DFT results

| Crystal | Case | Functional | Remark | Result |
|---|---|---|---|---|
| gas-phase reaction Zr(CH2Ph)Cl3 → ZrCl3 + CH2Ph | - | PBE0-D3(BJ) | not checked against measurements | bond dissociation energy at 298 K (as an enthalpy) 254.8 kJ mol⁻¹; reaction entropy at 298 K and 1 bar 176 J/(mol K) |
| gas-phase reaction Y(iPr-fmd)3 → Y(iPr-fmd)2 + iPr-fmd | iPr-fmd: N,N'-diisopropylformamidinato | r2SCAN-D4//PBE0-D3(BJ) | not checked against measurements; the functionals disagree widely | bond dissociation energy at 298 K (as an enthalpy) 477.2 kJ mol⁻¹ |
| gas-phase reaction GeF4(thf) → GeF4 + THF | thf: tetrahydrofuran | ωB97M(2)//PBE0-D3(BJ) | not checked against measurements | bond dissociation energy at 298 K (as an enthalpy) 55.4 kJ mol⁻¹ |
| gas-phase reaction SiH2Cl2 → SiH2Cl + Cl | - | ωB97M-V//PBE0-D3(BJ) | - | bond dissociation energy at 298 K (as an enthalpy) 467.4 kJ mol⁻¹; free energy change ΔG for the reaction at 298 K, 1 bar 426 kJ mol⁻¹; free energy change ΔG for the reaction at 500 K, 1 bar 397 kJ mol⁻¹; free energy change ΔG for the reaction at 700 K, 1 bar 368 kJ mol⁻¹ |
| gas-phase reaction GaF3(NMe3) → GaF3 + NMe3 | - | ωB97M-V//PBE0-D3(BJ) | this method missed its lab check | bond dissociation energy at 298 K (as an enthalpy) 181.4 kJ mol⁻¹; free energy change ΔG for the reaction at 298 K, 1 bar 133 kJ mol⁻¹; free energy change ΔG for the reaction at 500 K, 1 bar 99 kJ mol⁻¹; free energy change ΔG for the reaction at 700 K, 1 bar 65 kJ mol⁻¹ |
| gas-phase reaction Mo(NEt2)5 → Mo(NEt2)4 + NEt2 | - | ωB97M(2)//PBE0-D3(BJ) | not checked against measurements | bond dissociation energy at 298 K (as an enthalpy) 108.2 kJ mol⁻¹ |
| the gas-phase reaction TiBr(NMe2)3 → TiBr(NMe2)2 + NMe2 | - | CCSD(T)//PBE0-D3(BJ) | not checked against measurements | bond dissociation energy at 298 K (as an enthalpy) 355.6 kJ mol⁻¹ |
| the gas-phase reaction Al(iPrCp)3 → Al(iPrCp)2 + iPrCp | - | r2SCAN-D4//PBE0-D3(BJ) | not checked against measurements | bond dissociation energy at 298 K (as an enthalpy) 254.7 kJ mol⁻¹ |